Simulation summary

Formula & Space group & Method & Remark & Result \\
\hline
InIr2Nb2Sb & No. 122 & DFT (PBE) & - & density 11.06 g/cm³; energy above competing phases -44 meV/atom; cohesive energy 6.05 eV/atom \\
Co21V2B6 & No. 225 & r2SCAN meta-GGA & the magnetic order is undecided & largest atomic moment 2.10 μB; magnetisation 1.04 T; size of the spin polarisation at Fermi level 33 % \\
rock-salt LaS & Fm-3m & DFT (PBE) & - & shear modulus 39.6 GPa; Young's modulus 102 GPa \\
Mn2TiB4 & No. 71 & r2SCAN meta-GGA & - & energy of formation -0.71 eV per atom \\